First-principles data

r2SCAN gives Mo3 V4 W4 (space group C2/m) an interband ε2 (3 eV) of 21 and an interband ε2 (5 eV) of 20.
r2SCAN gives Al4 Au3 Sr1 (space group P4/mmm) a calculated band gap of 0.0 eV.
r2SCAN gives Au1 Ge1 Sr2 (space group P21/m) an absorption of a small sphere in water (400 to 700 nm) of 25 μm²/μm³ and an absorption of a small sphere in water (700 to 1350 nm) of 5.1 μm²/μm³.
r2SCAN gives Ca5 Cu4 Mg1 (space group C2/m) an interband ε2 (0.5 eV) of 92, an interband ε2 (0.75 eV) of 44, an interband ε2 (1 eV) of 28, an interband ε2 (1.25 eV) of 16, an interband ε2 (1.5 eV) of 10 and an interband ε2 (2 eV) of 5.1.
r2SCAN gives Mg2Cu3Zn (space group R-3m) a resistivity times mean free path along worst axis of 9.19 ×10⁻¹⁶ Ω m².
r2SCAN predicts that Ir1 Ru1 Sn1 Zn1 (space group F-43m) has a bulk modulus of 217 GPa.
r2SCAN+U shifted to the HSE06 gap predicts that Cr1 Nb1 O6 Sr2 (space group C2/m) has a refractive index at long wavelengths of 2.16, an electronic permittivity of 4.67, a refractive index at 589 nm of 2.23, a birefringence at long wavelengths of 0.012, a birefringence at 589 nm of 0.015 and a Abbe number of 24.
r2SCAN+U gives Mn1 Mo1 O6 Sr2 (space group C2/c) a Curie Weiss temperature of -95 K.